DFT results

bare m-HfO2(-111) surface, one impact of a neutral 25 eV F atom, 0° incidence, aim 0.1 Å from the highest Hf atom, line of flight 1.69 Å from O at 0 Å and 0.10 Å from Hf at −0.9 Å relative to the top, T_slab = 0 K by r2SCAN molecular dynamics (remark: not checked against measurements; the pseudopotentials make the closest collision's repulsion too high; one trajectory, not a mean) -> N_broken (slab bonds, final) 0.00